Simulation summary

GGA-PBEsol gives Sr2Ag [Pnnm, No. 58] (at 2 GPa) (remark: without LO-TO splitting) a highest-frequency Γ mode without LO–TO splitting of 146 cm⁻¹.

GGA-PBEsol predicts that FrCsAgScCl6 [F-43m] has a compression modulus of 32 GPa.

r²SCAN predicts that ScZr3 [P4/mmm, No. 123] has an electronic density of states near the Fermi level (within about 0.2 eV) of 1.440 states/eV per atom, a mean magnitude of the group velocity on the Fermi surface of 2.528 10⁵ m/s, a Drude ħω_p (rms average over x, y and z) of 3.846 eV, a ħω_p,ab of 4.015 eV, a c-axis Drude plasma frequency of 3.485 eV and a direction-averaged ρλ of 10.74 10⁻¹⁶ Ω m².

GGA-PBEsol predicts that Zr2C [R-3m, No. 166] has a volume of 16.8 A^3/atom.